{"compound": "Mg4PdPt4", "space_group": "I4/mmm", "system": "(110) surface", "method": "DFT-r2SCAN", "surface energy σ [J/m^2]": 1.5}
{"compound": "MoO2Cl2", "space_group": "Cc, #9", "method": "r2SCAN+D4", "total magnetic moment per atom [μB/atom]": 0.0}
{"compound": "Ti5NiSb2", "space_group": "I4/mcm, #140", "method": "DFT-r2SCAN", "maximum atomic magnetic moment μ_max [μ_B]": 0.42, "magnetization [T]": 0.21, "absolute spin polarisation at the Fermi level [%]": 30, "min(E_non-FM) − E_FM [meV per magnetic atom]": 5}
{"compound": "AlSbO4", "space_group": "Cmmm, #65", "method": "r2SCAN+rVV10", "crystallographic density D_x [g cm⁻³]": 5.81, "cohesive energy per atom [eV atom⁻¹]": 5.37}
{"compound": "Ga-doped Ge (10^20.21 cm⁻³) grown at 800 °C", "method": "HSE (25% exact exchange in Si, 33% in Ge) defect energies with mass action", "remark": "an upper limit", "log₁₀(compensating charge density/cm⁻³)": 12}
{"compound": "NaErMgCl6", "space_group": "Fdd2, #43", "method": "r2SCAN+rVV10", "E_form [eV atom⁻¹]": -2.4}
{"compound": "TiN: the TiN(001) surface with 2 O and 1 H added, and 1 N removed, structure 9b306c", "method": "Our DFT code (PBEsol)", "energy relative to the starting structure [eV]": -0.40}
{"compound": "MgBrCl", "space_group": "P-3m1", "method": "r2SCAN+rVV10", "E_form [eV atom⁻¹]": -1.9}
{"compound": "LaPaO4", "space_group": "P4/mmm, #123", "method": "r2SCAN+rVV10", "E_form [eV atom⁻¹]": -4.0}
{"compound": "YZn (B2) under conditions of zinc richness 0.8", "method": "Our DFT code (PBE, five facets)", "percentage of exposed {100} facets [%]": 14.7, "⟨Φ⟩ [eV]": 3.32, "average surface stress σ_s [N/m]": 0.856}
{"compound": "HfZrO2", "space_group": "P-6", "method": "DFT-r2SCAN", "volume per atom [Å³ per atom]": 13}
{"compound": "RhAgZn2", "space_group": "P4/mmm, #123", "method": "DFT-r2SCAN", "crystallographic density D_x [g cm⁻³]": 9.97, "formation energy with respect to competing phases [meV/atom]": 41, "cohesive energy per atom [eV atom⁻¹]": 3.09, "Fermi-level density of states [per eV per atom]": 0.20}
{"compound": "Mn4Ni5Sb4", "space_group": "R3m, #160", "method": "DFT-r2SCAN", "maximum atomic magnetic moment μ_max [μ_B]": 3.94, "magnetization [T]": 0.93, "absolute spin polarisation at the Fermi level [%]": 32, "min(E_non-FM) − E_FM [meV per magnetic atom]": 16}
{"compound": "(110) ScNi surface", "space_group": "Pm-3m, #221", "system": "no spin", "method": "DFT-r2SCAN", "surface energy σ [J/m^2]": 1.4}
{"compound": "La2RuTl", "space_group": "Pmmn", "system": "(001) surface", "method": "r2SCAN+rVV10", "work function [eV]": 2.9}
{"compound": "TlAlCr2O8", "space_group": "C2/m, #12", "method": "DFT-r2SCAN", "remark": "without LO-TO splitting", "highest Γ-point phonon frequency [1/cm]": 1033}
{"compound": "CaLa2TiO6", "space_group": "R-3, #148", "method": "DFT-HSE06", "calculated direct gap E_g^dir [eV]": 5.02}
{"compound": "(10-17) CaPtAl4Si2 surface", "space_group": "R-3m, #166", "method": "DFT-r2SCAN", "surface energy σ [J/m^2]": 1.2}
{"compound": "Ba2RhIr3", "space_group": "Pmna, #53", "method": "DFT-r2SCAN", "E_form [eV atom⁻¹]": -0.1}
{"compound": "SrIr2Ge2", "space_group": "I4/mmm, #139", "method": "r2SCAN+rVV10", "crystallographic density D_x [g cm⁻³]": 10.93, "formation energy with respect to competing phases [meV/atom]": -113, "cohesive energy per atom [eV atom⁻¹]": 5.77, "Fermi-level density of states [per eV per atom]": 0.24}
{"compound": "TlGaS2", "space_group": "I4/mcm, #140", "method": "G0W0@r2SCAN", "calculated E_g (G0W0) [eV]": 1.73, "experimental value": "TlGaS2 (C2/c): band gap = 2.45 eV (direct)"}
{"compound": "Na3HoCl6", "space_group": "P21/c", "method": "r2SCAN+rVV10", "E_form [eV atom⁻¹]": -2.4}
{"compound": "GaN, doped with 10^19 cm⁻³ Cd and 10^19 cm⁻³ In, grown at 700 °C with anion share 1 and 10^0 bar of hydrogen", "method": "VASP (PBEsol with hybrid band edges)", "remark": "hydrogen from H2 or its compound with the anion, whichever gives it the lower chemical potential", "E_A − E_V [eV]": 1.04}
{"compound": "NV⁻ in 3C-SiC with cap C and side Ge and back Sn at (−2, +2, +2)% strain", "method": "VASP (PBE)", "D_ZFS [MHz]": 1729, "E [MHz]": 34.9, "A_iso(¹³C, C1) [MHz]": 81.2, "¹³C dipolar hyperfine coupling b at C1 [MHz]": 18.7}